Q: What does SCAN+rVV10 give for a (101̄1)-oriented surface of In₄Rh₃ (R3̄m, #166) (11.5 Å thick film)?
A: The density of states within about 0.2 eV of the Fermi level is 0.596 states/eV per atom.

Q: What does r2SCAN+rVV10+SOC give for vanadium at the Nb position in C₂HfNb₂ (C2/m, #12) (1 of 14 replaced)?
A: The density of states within about 0.4 eV of the Fermi level is 0.318 states/eV per atom.

Q: What does r²SCAN give for a (100)-oriented surface of BiFO₃S (P2₁/m, #11) (9.1 Å thick film)?
A: The electron affinity is 2.65 eV.

Task: estimate the HISS result for a (101̄1)-oriented surface of Al₂La₄Zn (R3̄m, #166) (13.4 Å thick film) (remark: doubtful: it includes the strain energy of another functional's geometry).
Answer: surface energy 0.98 J/m2

Task: estimate the HSE06 result for a (010)-oriented surface of B₂FeMn (Amm2, #38) (4.3 Å thick film) (remark: doubtful: it includes the strain energy of another functional's geometry).
Answer: surface energy 2.97 J/m2

Q: What does r2SCAN+rVV10 give for In substituting for Ga in YPd8Ga4 (C2/m) (1 in 8) (remark: doubtful: it includes the strain energy of another functional's geometry)?
A: The substitution energy is 0.69 eV.

Task: estimate the GGA-PBEsol result for Pt substituting for Au in Ti2VAu (P4/mmm) (1 in 8).
Answer: density of states within about 0.4 eV of the Fermi level 1.130 states/eV per atom

Task: estimate the GGA-PBEsol result for a V_Zn[0] center (site 1 of 3) in ordered Mg₁.₅Zn₁.₅La (R3m, #160) (32-atom simulation cell, with respect to the elemental phases).
Answer: defect formation energy 0.75 eV

Task: estimate the GGA-PBEsol result for ordered Ba₁.₅Sr₀.₅Cu₂O₃ (P1, #1) (remark: doubtful).
Answer: hole mass (harmonic mean over directions) 4.156 m_e

Q: What does r²SCAN give for a (010)-oriented surface of BiClO₂Sr (P2₁/m, #11) (6.3 Å thick film)?
A: The electron affinity is 1.71 eV.

Task: estimate the MACE-MPA-0 (machine-learned potential) result for a (112̄0)-oriented surface of Ag₃Ni₃Sn₂ (R3̄m, #166) (10.9 Å thick film).
Answer: surface energy 0.86 J/m2

Q: What does r²SCAN give for a neutral In-on-Ga antisite in InGaAs2 (P-4m2) (32-atom cell)?
A: The mean outward shift of the defect site's first shell of neighbours is 0.129 Å and the largest shift of a host atom is 0.139 Å.

Task: estimate the LDA result for Pt4SSe7 (P3m1).
Answer: density of states within about 0.4 eV of the Fermi level 0.242 states/eV per atom

Task: estimate the GGA-PBEsol result for Cd₈La₂LiZn (Pmm2, #25) (remark: doubtful: the cell and its end members may not have kept one structure).
Answer: energy of mixing from Cd4LaZn and Cd4LaLi in the Pmma structure 1.852 meV/atom

Task: estimate the DSH result for an Ir_Rh center in O₄RhTa (P2/c, #13) (1 of 4 replaced).
Answer: computed widest gap near the Fermi level 2.604 eV and computed gap between filled and empty levels 2.604 eV

Task: estimate the HSE06 result for an Y_La center in InLaOSe₂ (Aem2, #39) (1 of 8 replaced).
Answer: computed widest gap near the Fermi level 1.937 eV and computed gap between filled and empty levels 1.937 eV

Task: estimate the mTASK result for CuIr (C2/m, #12).
Answer: density of states within about 0.2 eV of the Fermi level 0.968 states/eV per atom

Q: What does MACE-MPA-0 (machine-learned potential) give for TiSiO4 (Pmmm)?
A: The volume is 9.4 Å³/atom.

Q: What does GGA-PBEsol give for a neutral Zr vacancy in Hf5ZrN6 (R32) (48-atom cell)?
A: The density of states within about 0.4 eV of the Fermi level is 0.248 states/eV per atom.

Q: What does PBEsol+DMFT give for a (010)-oriented surface of Al₅MnRh₆ (Cmmm, #65) (12.6 Å thick film)?
A: The largest lasting moment of a d shell in the paramagnet is 3.873 μB and the largest instantaneous moment of a d shell is 3.990 μB.

Q: What does HSE06+D3(BJ) give for a Br_S center (site 4 of 4) in S₈Sn₃Zr (P3̄m1, #164) (1 of 24 replaced) (remark: doubtful)?
A: The computed widest gap near the Fermi level is 1.596 eV, the net spin moment of the cell is 0.500 μB and the largest spin moment on one atom is 0.061 μB.

Task: estimate the HISS result for a nanosheet of Br₆Li₂Re (P3̄1m, #162) (number of layers: 1) (remark: not the ground state).
Answer: ionization energy 8.08 eV

Q: What does GFN1-xTB (tight binding) give for a C_Si[0] center (site 11 of 11) in CGe₄Si₁₁ (Cm, #8) (32-site supercell)?
A: The density of states within about 0.4 eV of the Fermi level is 0.096 states/eV per atom.

Task: estimate the GGA-PBEsol result for a Li_Zn center in pyrite-type O₂Zn (1 of 16 replaced).
Answer: substitution energy -0.73 eV

Q: What does r2SCAN+D3(BJ) give for a Ge_In center (site 2 of 3) in ordered In₀.₃₇₅Ga₀.₆₂₅N (Cm, #8) (1 of 6 replaced)?
A: The substitution energy is 0.66 eV.

Task: estimate the r²SCAN result for Y3NiIn3Sn2 (P-62m).
Answer: energy of formation -0.65 eV/atom

Task: estimate the AM05 result for a neutral Ta-on-W antisite in TaNbWMo (Cmm2) (36-atom cell, from the pure elements) (remark: doubtful: it includes the strain energy of another functional's geometry).
Answer: defect formation energy -0.08 eV

Task: estimate the vdW-DF-cx result for a V_Mg[0] center (next to 7 Mg and 3 Pd) in Mg₉Pd₃Sr (P1̄, #2) (26-atom simulation cell, with respect to the elemental phases) (remark: doubtful: it includes the strain energy of another functional's geometry).
Answer: defect formation energy 1.11 eV

Task: estimate the HSE06 result for a (010)-oriented surface of CoZr₄ (Ibam, #72) (12.6 Å thick film) (remark: doubtful: it includes the strain energy of another functional's geometry).
Answer: surface energy 1.60 J/m2

Q: What does HISS+SOC give for a (110) film of TaOsSb (about 13 Å thick (on the ordered crystal's own axes))?
A: The electron affinity is 4.10 eV.

Q: What does SOGGA give for a (101)-oriented surface of Hf₅PtZn₄ (P4/mmm, #123) (12.9 Å thick film) (remark: doubtful: it includes the strain energy of another functional's geometry)?
A: The surface energy is 2.16 J/m2.

Q: What does MVS give for cubic perovskite BaMoO₃ (Pm3̄m, #221)?
A: The density of states within about 0.4 eV of the Fermi level is 0.406 states/eV per atom.